Q: What does harmonic transition-state theory on r²SCAN+rVV10//rev-vdW-DF2 give for the elementary step *N₂H₄ → 2 *NH₂ on Ru(10-15) in the presence of 8.9 preadsorbed NH species per nm² (surface cell area 1.35 nm²) (remark: the same calculation in rev-vdW-DF2 missed its lab check on clean surfaces' barriers; the layer rearranges into a higher form than its reference, and a lower one may exist; any barrier to entering the layer is left out)?
A: The log10(sr) at 300 °C, with sr the reactive sticking coefficient without blocking by the layer is 0.0.

Q: What does harmonic transition-state theory on RPBE//rev-vdW-DF2 give for MoO₂Br₂* → MoOBr₂* + O* on Mo(110) precovered with 10.7 CO/nm² (surface cell area 1.12 nm²) (remark: the saddle has no imaginary mode on a rigid slab; any barrier to entering the layer is left out; may be too fast, as any rise to the separated fragments isn't counted; further bonds break past the saddle)?
A: The log10(sr) at 300 °C, with sr the reactive sticking coefficient without blocking by the layer is -31.1.

Q: What does harmonic transition-state theory on rev-vdW-DF2 give for the reaction Ni(CH2CHCH2)(Cp)* → Ni(Cp)* + CH2CHCH2* on Al/Ni-terminated NiAl(110) precovered with 12.8 Al per nm² (surface cell area 0.94 nm²) (remark: this method missed its lab check on clean surfaces' barriers; the barrier may be far too high, as the path may not begin at the reactant's lowest pose; the surface itself rearranges; may be too fast, as any rise to the separated fragments isn't counted)?
A: The common logarithm of the reaction probability per molecule striking the surface from the gas at 300 °C is -1.3.

Q: What does harmonic transition-state theory on optB88-vdW//rev-vdW-DF2 give for the dissociation of adsorbed Al(CH₃)₃ into adsorbed Al(CH₃)₂ and adsorbed CH₃ on Rh(211) bearing 1.7 acetylacetonate ligands per nm² (1.78 nm² cell, acac: acetylacetonate) (remark: the same calculation in rev-vdW-DF2 missed its lab check on clean surfaces' barriers; any barrier to entering the layer is left out; only an estimate, as no saddle converged; may be too fast, as any rise to the separated fragments isn't counted)?
A: The log10(sr) at 300 °C, with sr the reactive sticking coefficient without blocking by the layer is 0.0.